DFT results

Crystal & Symmetry & Case & Functional & Mass per unit volume [g/cc] & Mean nearest-neighbour (NN) spacing [Å] & a [Å] & c lattice constant [Å] \\
\hline
MgCd2ZnS4 & P3m1 & P3m1 order with 30% unlike pairs & PBEsol & 4.048 & 2.422 & 3.997 & 26.26 \\